crystal  space group  case  method  magnetic moment per atom [μB per atom]
Co3V2Zr  No. 123  -  hybrid DFT (HSE06)  0.82
Cl6Cs2NaTi  No. 225  under an applied pressure of 3 GPa  SOGGA11  0.10
osmium(IV) chloride (OsCl4)  No. 65  +2% (001) biaxial strain  rev-vdW-DF2  0.00
Co2FeNi  No. 119  -  hybrid DFT (HSE06)  1.87